SnBe₁₅Ge₁₆P₃₂ (No. 81) | HSE | ρ 3.54 g cm⁻³ | formation energy with respect to competing phases 39 meV per atom
BaCuTe2 (P4/nmm) | r²SCAN | ρ 6.09 g cm⁻³ | formation energy with respect to competing phases 27 meV per atom | cohesive energy per atom 3.70 eV atom⁻¹ | DOS at the Fermi level 0.19 per eV per atom
Ti₃Hf₂N₄ (No. 164) | r²SCAN+rVV10 | ρ 9.02 g cm⁻³ | formation energy with respect to competing phases 63 meV per atom | cohesive energy per atom 7.06 eV atom⁻¹ | DOS at the Fermi level 0.38 per eV per atom
hexagonal GaInO₃ (No. 194) | r²SCAN | ρ 6.71 g cm⁻³ | formation energy with respect to competing phases -2 meV per atom | cohesive energy per atom 4.72 eV atom⁻¹
Fe₅CrP₆O₂₄ (No. 1) | r²SCAN+U | ρ 3.67 g cm⁻³ | formation energy with respect to competing phases 8 meV per atom
Mg2Si2As3P (C2) | r²SCAN | ρ 3.30 g cm⁻³ | formation energy with respect to competing phases 2 meV per atom | cohesive energy per atom 3.54 eV atom⁻¹
TaBSe (No. 166) | r²SCAN+rVV10 | ρ 9.97 g cm⁻³ | formation energy with respect to competing phases -36 meV per atom | cohesive energy per atom 6.66 eV atom⁻¹ | DOS at the Fermi level 0.16 per eV per atom
Cu16InB15Se32 (I-4) | r²SCANh | ρ 5.73 g cm⁻³ | formation energy with respect to competing phases 20 meV per atom
HfNbAlC (P-3m1) | r²SCAN | ρ 8.30 g cm⁻³ | formation energy with respect to competing phases 72 meV per atom | cohesive energy per atom 6.67 eV atom⁻¹ | DOS at the Fermi level 0.32 per eV per atom
Ho₂CF₂ (No. 164) | r²SCAN+rVV10 | ρ 8.93 g cm⁻³ | formation energy with respect to competing phases -107 meV per atom
CuMg₆Li₂ (No. 164) | r²SCAN | ρ 2.13 g cm⁻³ | formation energy with respect to competing phases 32 meV per atom | cohesive energy per atom 1.96 eV atom⁻¹ | DOS at the Fermi level 0.29 per eV per atom
NbCuO₃ (No. 12) | r²SCAN+rVV10 | ρ 5.12 g cm⁻³ | formation energy with respect to competing phases 54 meV per atom | cohesive energy per atom 6.05 eV atom⁻¹
MnSr₂As₂ (No. 36) | r²SCAN+rVV10 | ρ 4.59 g cm⁻³ | formation energy with respect to competing phases 30 meV per atom | cohesive energy per atom 3.85 eV atom⁻¹
Nb₄CuTe₂Se₆ (No. 12) | r²SCAN+D4 | ρ 6.70 g cm⁻³ | formation energy with respect to competing phases 44 meV per atom | DOS at the Fermi level 0.44 per eV per atom
Ag₂SrSiS₄ (No. 23) | r²SCAN | ρ 4.34 g cm⁻³ | formation energy with respect to competing phases -16 meV per atom | cohesive energy per atom 4.01 eV atom⁻¹; vs experiment: Ag2SrSiS4 (tetragonal, I-42m): density 4.379 g/cm³ (X-ray density)
SiSeS (No. 14) | r²SCAN+rVV10 | ρ 3.08 g cm⁻³ | formation energy with respect to competing phases 5 meV per atom | cohesive energy per atom 4.15 eV atom⁻¹; vs experiment: SiSeS (phase not stated): density 2.67 g/cm³ (orthorhombic, shock-synthesised, X-ray density)
Cu₂Te₃ (No. 12) | r²SCAN+rVV10 | ρ 6.63 g cm⁻³ | formation energy with respect to competing phases 59 meV per atom | cohesive energy per atom 3.13 eV atom⁻¹ | DOS at the Fermi level 0.36 per eV per atom
strontium gallium tantalate (Sr₂GaTaO₆) (No. 87) | r²SCAN | ρ 7.05 g cm⁻³ | formation energy with respect to competing phases -36 meV per atom | cohesive energy per atom 6.17 eV atom⁻¹
anti-CdCl2-type yttrium hypocarbide, no spin | r²SCAN | ρ 4.54 g cm⁻³ | cohesive energy per atom 5.70 eV atom⁻¹ | DOS at the Fermi level 0.901 per eV per atom
Ga₂Ba₆O (No. 14) | r²SCAN | ρ 4.68 g cm⁻³ | formation energy with respect to competing phases 17 meV per atom | cohesive energy per atom 3.13 eV atom⁻¹ | DOS at the Fermi level 0.75 per eV per atom
LaPbO (No. 129) | r²SCAN | ρ 8.26 g cm⁻³ | formation energy with respect to competing phases -48 meV per atom | cohesive energy per atom 5.54 eV atom⁻¹ | DOS at the Fermi level 0.21 per eV per atom
cubic perovskite lanthanum titanium trioxide | r²SCAN | ρ 6.41 g cm⁻³ | formation energy with respect to competing phases 42 meV per atom | cohesive energy per atom 6.91 eV atom⁻¹ | DOS at the Fermi level 0.41 per eV per atom
CsLa3O5 (Pnma) | r²SCAN | ρ 5.46 g cm⁻³ | formation energy with respect to competing phases 51 meV per atom | cohesive energy per atom 6.20 eV atom⁻¹
L12 Ir₃V | r²SCAN | ρ 18.86 g cm⁻³ | formation energy with respect to competing phases 19 meV per atom | cohesive energy per atom 7.02 eV atom⁻¹ | DOS at the Fermi level 0.44 per eV per atom